Q: What does HSE06-D3(BJ)//r2SCAN+rVV10 give for the reaction Al(CH3)* + 2 F* → Al vacancy + AlF2(CH3)(g) at a top Al atom (originally bonded to 5 F) on (11-20) face of alpha-AlF3 (lateral cell area of 1.39 nm²) (remark: not checked against measurements)?
A: The energy required for desorption of the etch product is 3.82 eV.